Compound, System, Functional, Remark, "Binding energy of the Ru 3d5/2 photoemission line (zero at the Fermi level, calibrated using one measured line) [eV]", EB(Ru 3d5/2) − EB(substrate Ru 3d5/2) [eV], Initial-state part of BE(Ru 3d5/2) − BE(substrate Ru 3d5/2) [eV], Ru 3d5/2 core-level shift from the substrate line (final-state part only) [eV]
"Ru(0001), with a quarter layer of O in hcp hollows (2×2)", "surface Ru atom (bonded to 9 Ru, and to Br and Ti of the adsorbate; 1.2 Å below the adsorbate-free surface's top heavy atom; one of 2 alike) beside reacted TiBr4 (split into Br3Ti (on O and Ru) and Br (on Ru)), coverage 0.99 per nm²", r²SCAN ΔSCF on r²SCAN+rVV10 geometries, "its lab check passed, but had no case like this; other products may be lower", 279.69, -0.31, -0.26, -0.05